Calculated properties

Q: What does revPBE+D3 give for a neutral vacancy on the Si sublattice (V_Si) in SiO₂ (P6₃22) (36-atom cell, O-rich) (remark: doubtful: it includes the strain energy of another functional's geometry)?
A: The defect formation energy is 7.54 eV.

Q: What does PBEsol give for Pb substituting for Ga in GaSbP6 (R3m) (under +2% of biaxial strain in the (0001) plane (on the ordered crystal's own axes), 1 in 4)?
A: The lattice constant a is 7.413 Å, the lattice constant c is 9.904 Å, the mean distance from the doped site to its 6 nearest neighbours is 2.930 Å and the change in volume per atom is 3.167 %.